Simulation summary

With derived from DFT (r2SCAN), we obtain for Rb2AgO(NO3) (P21) a r2SCAN mean-field band gap underlying one-shot GW of 1.03 eV.

With derived from DFT (r2SCAN), we obtain for hexagonal AlO4N (P6_3/m) (start: r²SCAN) a r2SCAN mean-field band gap underlying one-shot GW of 3.82 eV.

With derived from DFT (r2SCAN), we obtain for tetragonal CdAg4K2F16 (P422) a r2SCAN mean-field band gap underlying one-shot GW of 2.10 eV.

With derived from DFT (r2SCAN), we obtain for β-SrCN2 a r2SCAN mean-field band gap underlying one-shot GW of 3.55 eV.

Calculations on orthorhombic K6OSe2 (Cmce) (start: r²SCAN) with derived from DFT (r2SCAN) yield a r2SCAN mean-field band gap underlying one-shot GW of 1.53 eV.

Calculations on orthorhombic CuSiO3 (Pnma) (start: r²SCAN) with DFT (r2SCAN) yield a r2SCAN mean-field band gap underlying one-shot GW of 1.62 eV.

Calculations on K3TlSc2S6 (C2/m) with derived from DFT (r2SCAN) yield a r2SCAN mean-field band gap underlying one-shot GW of 1.46 eV.

With DFT (r2SCAN), we obtain for Y2CuFeO5 (Pmn21) (start: r²SCAN) a r2SCAN mean-field band gap underlying one-shot GW of 0.98 eV.

Calculations on triclinic KSiNH4F14 (P1) with derived from DFT (r2SCAN) yield a r2SCAN mean-field band gap underlying one-shot GW of 4.71 eV.

Calculations on tetragonal Ag2BaSiS4 (I-42m) with derived from DFT (r2SCAN) yield a r2SCAN mean-field band gap underlying one-shot GW of 1.42 eV.

Calculations on orthorhombic RbLiN2O6 (P2_12_12_1) (start: r²SCAN) with derived from DFT (r2SCAN) yield a r2SCAN mean-field band gap underlying one-shot GW of 4.00 eV.

With derived from DFT (r2SCAN), we obtain for hexagonal CsAgNO3F (P-6m2) a r2SCAN mean-field band gap underlying one-shot GW of 2.26 eV.

With DFT (r2SCAN), we obtain for double perovskite FeCa2SbO6 a r2SCAN mean-field band gap underlying one-shot GW of 1.70 eV.

Calculations on rhombohedral V3MgLi6O3H6F23 (R3) (start: r²SCAN) with derived from DFT (r2SCAN) yield a r2SCAN mean-field band gap underlying one-shot GW of 4.21 eV.

With derived from DFT (r2SCAN), we obtain for orthorhombic Au2BaGeS4 (Pban) (start: r²SCAN) a r2SCAN mean-field band gap underlying one-shot GW of 1.88 eV.

With derived from DFT (r2SCAN), we obtain for trigonal AlYbLiF6 (P-31c) a r2SCAN mean-field band gap underlying one-shot GW of 0.24 eV.

Calculations on monoclinic Zr2Li7O9 (Cm) with derived from DFT (r2SCAN) yield a r2SCAN mean-field band gap underlying one-shot GW of 2.91 eV.

With derived from DFT (r2SCAN), we obtain for tetragonal VCd4Li3S8 (P-4) a r2SCAN mean-field band gap underlying one-shot GW of 0.96 eV.

Calculations on hexagonal FeCuO2 (start: r²SCAN) with DFT (r2SCAN) yield a r2SCAN mean-field band gap underlying one-shot GW of 0.65 eV.

Calculations on monoclinic SnPbRb2 (C2/c) (start: r²SCAN) with derived from DFT (r2SCAN) yield a r2SCAN mean-field band gap underlying one-shot GW of 0.82 eV.

With derived from DFT (r2SCAN), we obtain for triclinic NaTiHF6 (P-1) a r2SCAN mean-field band gap underlying one-shot GW of 4.97 eV.

With derived from DFT (r2SCAN), we obtain for K3Ti3N5 (Cmc21) (start: r²SCAN) a r2SCAN mean-field band gap underlying one-shot GW of 2.13 eV.

Calculations on tetragonal GeS2 (P-42c) (start: r²SCAN) with derived from DFT (r2SCAN) yield a r2SCAN mean-field band gap underlying one-shot GW of 3.09 eV.

Calculations on trigonal Ti2Li3KF12 (P312) (start: r²SCAN) with derived from DFT (r2SCAN) yield a r2SCAN mean-field band gap underlying one-shot GW of 4.64 eV.

Calculations on orthorhombic Hg2PbF6 (Immm) with derived from DFT (r2SCAN) yield a r2SCAN mean-field band gap underlying one-shot GW of 2.41 eV.

With derived from DFT (r2SCAN), we obtain for monoclinic Rb12GaGe4NbS18 (Cm) (start: r²SCAN) a r2SCAN mean-field band gap underlying one-shot GW of 0.93 eV.

With derived from DFT (r2SCAN), we obtain for cubic Be2O7N2 (Pa-3) a r2SCAN mean-field band gap underlying one-shot GW of 1.98 eV.

With derived from DFT (r2SCAN), we obtain for cubic V2BaF12 (Fd-3) (start: r²SCAN) a r2SCAN mean-field band gap underlying one-shot GW of 3.81 eV.

Calculations on hexagonal LiNO3 (P6_322) with derived from DFT (r2SCAN) yield a r2SCAN mean-field band gap underlying one-shot GW of 2.59 eV.

Calculations on K2AgVS4 (Fddd) with derived from DFT (r2SCAN) yield a r2SCAN mean-field band gap underlying one-shot GW of 1.58 eV.

With derived from DFT (r2SCAN), we obtain for triclinic Sn3Pb5TiCs12S4 (P1) (start: r²SCAN) a r2SCAN mean-field band gap underlying one-shot GW of 1.05 eV.

Calculations on triclinic Na3Si3N5 (P-1) with derived from DFT (r2SCAN) yield a r2SCAN mean-field band gap underlying one-shot GW of 3.46 eV.